Calculated properties

When the neutral cobalt vacancy (next to 12 Co) in CuCo3 [P4/mmm] (calculated in a cell of 32 atoms) is calculated with r²SCAN, the density of states within about 0.4 eV of the Fermi level is 0.757 states/eV per atom, the spin polarisation near the Fermi level is -65.48 %, the net spin moment of the cell is 42.26 μB and the largest spin moment on one atom is 1.968 μB.

We ran GGA-PBEsol on In6NiCo [Pmn21] and found that its volume is 20 Å³/atom.

When strontium incorporated on the hafnium sublattice in Hf2S [P63/mmc] (1 out of 16) is calculated with MACE-MPA-0 (machine-learned potential), the substitution energy is 2.1 eV.

We ran r²SCAN on V substituting for Ru in B2 RuAl [Pm-3m] (1 in 16) and found that its density of states within about 0.4 eV of the Fermi level is 0.612 states/eV per atom.

When the neutral thallium vacancy (site 2 of 2) in BiTl2AsTe4 [P2/m] (calculated in a cell of 32 atoms) is calculated with optPBE-vdW, the calculated widest gap near the Fermi level is 0.385 eV and the calculated gap between filled and empty levels is 0.000 eV.

When phosphorus incorporated on the tellurium sublattice in PtCo2Te4 [I41/amd] (1 out of 16) is calculated with r²SCAN, the lattice constant a is 7.543 Å, the lattice constant c is 10.68 Å, the mean distance from the doped site to its 4 nearest neighbours is 2.310 Å and the change in volume per atom is -2.077 %.

We ran GGA-PBEsol on RhPdSe3 [R-3] and found that its density of states within about 0.4 eV of the Fermi level is 0.550 states/eV per atom.

We ran N12 on germanium incorporated on the boron sublattice in Cu2SrB2O6 [I4/mcm] (1 out of 8) (remark: not the ground state) and found that its calculated gap between filled and empty levels is 0.000 eV.

We ran HSE12s+SOC on the (100) surface of TaRuRhGe [I-4m2] (8.0 Å film) (remark: doubtful: it includes the strain energy of another functional's geometry) and found that its surface energy is 2.7 J/m2.

We ran rev-vdW-DF2 on a neutral Ge vacancy (site 2 of 4) in RhPd3Ge4 [Pm] (32-atom cell, from the pure elements) (remark: doubtful: it includes the strain energy of another functional's geometry) and found that its formation energy is 1.7 eV.

We ran HSE on phosphorus incorporated on the nitrogen sublattice (site 2 of 2) in Ti3Hf2N4 [P-3m1] (1 out of 16) and found that its substitution energy is 3.3 eV.

We ran PBEsol0 on Al5GaP3As3 [Pm] and found that its calculated widest gap near the Fermi level is 2.661 eV and its calculated gap between filled and empty levels is 2.661 eV.

We ran GGA-PBEsol on Nb5CrMn4 [P4/mmm] and found that its bulk modulus is 234 GPa.

We ran GGA-PBEsol on aluminum incorporated on the nickel sublattice in Ni2KSb2P2 [Immm] (x_Al = 12.5%) and found that its density of states within about 0.4 eV of the Fermi level is 0.377 states/eV per atom.

We ran PET-OMAD-S (machine-learned potential) on the neutral yttrium vacancy (site 3 of 3) in Ag4Y3Ca [P4/mmm] (32-atom supercell, referenced to the pure elements) and found that its formation energy is 2.2 eV.

We ran BEEF-vdW on a free-standing 2D crystal of Sc4C2F3 [P-3m1] (1 monolayer) and found that its density of states within about 0.2 eV of the Fermi level is 0.322 states/eV per atom.